Calculations on the reaction C2H2(g) → C2H2* (addition to dangling bonds; one C atom bonds to each site) at neighbouring atoms of two dimers in one row (bare Ge and bare Ge) on adsorbate-free Si(001)-(2×1) (2.36 nm² cell) with r2SCAN+rVV10 (remark: not checked against measurements; a state with two lone dangling bonds may have a lower, spin-polarized form) yield a product energy referenced to the separated reactants of -2.04 eV.
Calculations on the product complex for the gas-phase ligand-exchange reaction WO$_2$Cl$_2$ + Zn(C$_2$H$_5$)$_2$ → WO$_2$(C$_2$H$_5$)Cl + Zn(C$_2$H$_5$)Cl (singlet) with PW6B95-D3(BJ)//ωB97X-D3(BJ) (remark: not checked against measurements) yield a 298 K enthalpy referenced to the isolated reactants of -113.7 kJ/mol.
With r2SCAN + dilute-defect thermodynamics with r2SCAN vibrations, we obtain for interstitial Si in TaSi$_2$ [P6$_2$22, No. 180] (in an open site, not as a dumbbell, lowest such form found) (remark: not checked against measurements) a log₁₀ of the thermal-equilibrium defect concentration per lattice site at 400 °C at exact stoichiometry of -29.1, a lg c$_d$ at thermal equilibrium, 400 °C, +0.2 at.% Si off stoichiometry, c$_d$ per lattice site of -23.0 and a lg c$_d$ at thermal equilibrium, 400 °C, +0.2 at.% Ta off stoichiometry, c$_d$ per lattice site of -36.1.
With optB88-vdW//rev-vdW-DF2, we obtain for a C$_2$H$_4$ surface species on tetragonal MoSi$_2$(110) with Mo and Si in the outermost layer (remark: the same calculation in rev-vdW-DF2 missed its lab check) an adsorption energy (negative values indicate binding) of -1.14 eV and an energy of formation from CH$_4$(g) and H$_2$(g) of 1.17 eV.
Calculations on In(NMe2)3 adsorbed on α-cristobalite SiO2(101) with 4.9 single silanols per nm² (coverage 0.61 per nm², reacted: InC6H20N3 (with H2 from the surface, on O)) with HSE06-D3//r2SCAN+rVV10 (remark: the same calculation in r2SCAN+rVV10 missed its lab check; counts from the monomer, though the vapour can be largely dimers) yield a reactive adsorption energy relative to the gas-phase molecule (negative = exothermic) of -3.69 eV.
With B2GP-PLYP-D3(BJ)//ωB97X-D3(BJ), we obtain for the electron-induced dipolar dissociation of gaseous CH$_3$CF$_3$ into H⁻ and rearranged CF$_3$CH$_2$⁺ (parent molecule: 1,1,1-trifluoroethane) (remark: not checked against measurements) a thermodynamic threshold (T = 0 K) of 12.89 eV.
With r2SCAN + harmonic transition-state theory, we obtain for H migration by the interstitial mechanism in Re [P63/mmc] (no tunneling, in the fastest direction, along [001]) (remark: this method missed its lab check on activation energies) a log10 of the diffusion coefficient in m²/s at 100 °C of -13.7, a log10 of the diffusion coefficient in m²/s at 400 °C of -10.4, a log10 of the diffusion coefficient in m²/s at 800 °C of -8.9, an Arrhenius activation energy E$_a$ of diffusion at 400 °C of 0.54 eV and a log₁₀ of the diffusivity prefactor in m²/s at 400 °C of -6.3.
With scalar-relativistic LDA, we obtain for an isolated neutral N–I atom pair (lowest electronic state found, head-on collision, by centre-of-mass energy) (remark: not checked against measurements) a classical turning point at 1000 eV of 0.4568 Å and a classical turning point at 3000 eV of 0.2918 Å.
With ωB97M-V//ωB97X-D3(BJ), we obtain for the gas-phase dissociation CoEt(CO)3⁺ → CoEt(CO)2 + CO⁺ (remark: not checked against measurements; the double hybrid and the other functionals disagree) an E$_{diss}$ at 0 K of 8.36 eV.
Calculations on an O atom (bonded to 1 In and 3 Zn; 3.36 Å from the defect) at interstitial H (charge +1; as a hydroxyl; nearest metals Zn at 2.3 Å, Zn at 2.4 Å, Zn at 2.8 Å, In at 2.9 Å and Zn at 2.9 Å) in amorphous multicomponent oxide with In, Ga and Zn cations in a mole ratio of 4:2:3 with HSE06 on r2SCAN geometries (remark: such values missed their lab check; a learned potential made the glass) yield an oxygen-17 quadrupolar coupling C_Q of -3.12 MHz.
Calculations on the gas-phase dissociative electron attachment e⁻ + PdCp(OH) → PdCp + OH⁻ with B2GP-PLYP-D3(BJ)//ωB97X-D3(BJ) (remark: not checked against measurements; a ground state's spin is unsure; a structure keeps a stray imaginary mode) yield a thermodynamic threshold (T = 0 K) of 0.96 eV.
With rev-vdW-DF2, we obtain for Ru(acac)2(CO)2 adsorbed on Ru(0001) precovered with 12.6 Si per nm² (1.59 nm² cell, acac: acetylacetonate) (remark: the surface itself rearranges; an adsorbed state may be short-lived; the layer has a lower arrangement that the search missed; the search may have missed a lower arrangement of the layer) a net Bader charge of the adsorbate of -0.09 e, a work function change upon adsorption, ΔΦ of -0.33 eV and a harmonic ν$_{max}$ of the adsorbate of 3108 cm⁻¹.
With rev-vdW-DF2, we obtain for the reaction Pt(acac)* + H* → Pt* + Hacac* on Pt(111) (Hacac: acetylacetone (enol), acac: acetylacetonate) (remark: this method puts whole depositions too far uphill) a ΔE$_r$ (each adsorbed species calculated separately) of 0.28 eV.
Calculations on an In atom (neighbours O at 2.12, 2.12, 2.18 and 2.30 Å; nearest metal Zn at 3.00 Å; 2.17 Å from the defect) with the most spin in its sphere at an O vacancy (charge +1; the missing O was bonded to 1 In and 3 Zn; nearest metals In at 2.2 Å, Zn at 2.4 Å, Zn at 2.5 Å, Zn at 2.6 Å and Zn at 3.3 Å) in amorphous In-Zn oxide (In:Zn = 1:2) with LAK on r2SCAN geometries (remark: a learned potential made the glass; the structure isn't a minimum in HSE06; it may ionize in a larger cell; this form is never the stable one in HSE06) yield a spin-up minus spin-down s-electron count in the atomic PAW sphere of 0.125 electrons, a p-projected spin density integrated over the atomic PAW sphere of 0.083 electrons and a d-projected spin population within the atomic PAW sphere of -0.001 electrons.
With LDA, we obtain for orthorhombic antipolar ZrO$_2$ (space group No. 61, Pbca) containing yttrium on 6.25% of its cation sites and charge-balancing oxygen vacancies on 1.56% of its O sites (clamped to the polar phase's (111) plane at +3% biaxial strain, in its own lowest orientation, one quasi-random Zr30Y2O63 cell) (remark: not checked against measurements) a relative phase energy with the monoclinic film taken as zero of 34.0 meV per formula unit.
With HSE06, we obtain for interstitial O in amorphous In-Ga-Zn oxide (In:Ga:Zn = 1:4:1) (at a site where it rests at charge 0 as a peroxide ion, with O bonded to Zn at 1.96 Å, Ga at 2.08 Å, and O bonded to Ga at 1.88 Å, Zn at 2.08 Å, Fermi level at the conduction band minimum, against ½O2) (remark: a learned potential made the glass; not checked against measurements, and a related check on crystals missed; one site in one model) an energy required to form the defect in charge state 0 of 0.73 eV and an energy required to form the defect in charge state -2 of -0.92 eV.
Calculations on the gas-phase reaction TiH2 → TiH + H with a collision-limit estimate on CCSD(T)//PBE0-D3(BJ) (remark: not checked against measurements; a large T1 diagnostic) yield a log10 of an upper bound on the high-pressure rate constant in s⁻¹ at 200 °C of -14.7, a log10 of an upper bound on the high-pressure rate constant in s⁻¹ at 300 °C of -9.4 and a log10 of an upper bound on the high-pressure rate constant in s⁻¹ at 400 °C of -5.6.
Calculations on the loss of one F atom from adsorbed SiF(CH$_3$)$_2$ to the W(110) surface, leaving Si(CH$_3$)$_2$* and F* with harmonic transition-state theory on optB88-vdW//rev-vdW-DF2 (remark: the same calculation in rev-vdW-DF2 missed its lab check on barriers) yield a log10 k$_{fwd}$ (s⁻¹) at 200 °C of 8.1, a log10 k$_{fwd}$ (s⁻¹) at 300 °C of 9.0, a log10 k$_{fwd}$ (s⁻¹) at 400 °C of 9.6 and a log10 of the reverse reaction rate per site in s⁻¹ at unit coverages and 300 °C of 9.4.
With r²SCAN, we obtain for a metal with a share of the trapped electrons at interstitial H (charge -1; with two electrons trapped on metals) in amorphous multicomponent oxide with In, Ga and Zn cations in a mole ratio of 1:2:1 (remark: such values missed their lab check, which had only other elements; a learned potential made the glass; some sites may ionize in a larger cell; most sites include a lasting rearrangement of the glass; most sites are probably less stable than at charge +1) a mean abs(C_Q) of ¹¹⁵In over 14 sites where the atom is In of 328 MHz, a ¹¹⁵In C_Q magnitude (min. of 14 In sites) of 205 MHz, a max. absolute ¹¹⁵In QCC (C_Q, 14 In sites) of 451 MHz, a site-to-site variation in the absolute ¹¹⁵In quadrupole coupling constant C_Q (1σ, 14 indium sites) of 69 MHz, a ¹¹⁵In C_Q magnitude (mean of the 5 sites with 3 O neighbors) of 373 MHz and a ¹¹⁵In C_Q magnitude (mean of the 7 sites with 4 O neighbors) of 307 MHz.
Calculations on a complex of As incorporated on the Si sublattice and an O interstitial defect in 4H-SiC (4H polytype, charge 0, spin 1/2, on the quasi-cubic site of Si, about C1 symmetry, nucleus: Si with 1 O at 1.63 Å and 3 C at 1.85 to 1.87 Å, with the most spin) with HSE06 (remark: this charge is never the stable one; probably depends on the cell's size) yield a net spin within the atom's Voronoi cell of 0.191 electrons, a site-projected net spin of s character (PAW sphere) of 0.013 electrons, a p-projected spin magnetization within the atom's PAW sphere of 0.051 electrons and a d-orbital spin population in the atom's PAW sphere of 0.021 electrons.
With optB88-vdW//rev-vdW-DF2, we obtain for adsorbed Al(N(CH$_3$)$_2$)(CH$_3$)$_2$ on the Al-terminated (110) facet of Al$_3$Ta (remark: the same calculation in rev-vdW-DF2 missed its lab check on binding energies; some starts fell apart, so it may be short-lived) an adsorption free energy in the harmonic approximation at 200 °C and 10 Pa of -0.39 eV, an adsorption free energy in the harmonic approximation at 300 °C and 10 Pa of -0.07 eV and an adsorption free energy in the harmonic approximation at 400 °C and 10 Pa of 0.24 eV.
With PBEsol + Boltzmann transport with a constant mean free path, we obtain for Td-NbIrTe$_4$ (r2SCAN structure, axes a < b < c) (remark: the same calculation in r2SCAN missed its lab check; without dispersion, so weakly bound layers or chains may lie too far apart; so anisotropic that a polycrystal's value can lie far from the mean) an ordinary Hall effect (OHE) coefficient in a weak a-axis magnetic field at 295 K (negative for electrons) of 55.5 ×10⁻¹⁰ m³/C, a weak-field ordinary Hall coefficient at 295 K with the magnetic field along the b axis of 75.3 ×10⁻¹⁰ m³/C, an initial slope dρ_H/dB of the ordinary Hall resistivity at 295 K for B ∥ c (negative if electron-like) of -145 ×10⁻¹⁰ m³/C and a direction-averaged ordinary low-field Hall coefficient R$_H$ at 295 K (negative for electrons) of -4.71 ×10⁻¹⁰ m³/C.
With HSE06, we obtain for I incorporated on the As sublattice in zinc-blende InAs [F-43m, No. 216] (with the pure elements as reservoirs) (remark: not checked against measurements) a defect formation energy E^f for a mid-gap Fermi level of 0.05 eV, a most stable charge state with the Fermi level at midgap of 2 e and a defect formation energy ΔH$_D$,q (q = +2, E$_F$ = E$_V$) of -0.38 eV.
With scalar-relativistic LDA, we obtain for an isolated neutral Ca–Sb atom pair (lowest electronic state found, head-on collision, by centre-of-mass energy) (remark: not checked against measurements) a classical turning point at 1000 eV of 0.603 Å and a classical turning point at 3000 eV of 0.4119 Å.